r2SCAN+rVV10 predicts that IrB2 (P63/mmc) has a volume per atom of 9 Å^3/atom.
r2SCAN+rVV10 gives Ba2Mg2Bi2O (I4/mmm) a volume per atom of 28 Å^3/atom.
r2SCAN meta-GGA predicts that the (100) surface of MgBe2O3 (Cmc21) has a surface energy γ of 1.4 J m-2.
DD-RSH-CAM gives CdI2-type MgCl2 a calculated energy by which the lowest direct gap exceeds the band gap with the DD-RSH-CAM functional of 0.00 eV.
PBEsol gives InSe: monolayer InSe with 2 O and 1 H added, and 1 In and 1 Se removed, structure a99adb an E − E_start of 0.07 eV.
HSE06+D3 predicts that TlPb2O2Br (Cmcm) has a calculated band gap of 2.9 eV.
DFT (PBE) predicts that the (211) surface of W2B (I4/mcm) has a work function Φ of 4.8 eV.
PBEsol predicts that Si: silicon with 1 N and 2 Si added, structure 747dfd has an E − E_start of 0.50 eV.